According to DFT-PBEsol, a (001)-oriented film of Pt2Cu (ca. 11 Å thick) has a work function of 5.8 eV.

According to MS1, the (100) surface plane of LaRh2SbAs in P4/nmm (6.6 Å slab) has a work function of 3.9 eV.

At the DFT (r2SCAN) level, the (001) surface plane of BaCuGa2 in Cmcm (14.2 Å slab) shows a work function of 3.0 eV.

At the r²SCAN+rVV10 level, the (10-10) surface plane of Zr3RhPd2Al3 in P-62m (18.5 Å slab) shows a work function of 3.8 eV.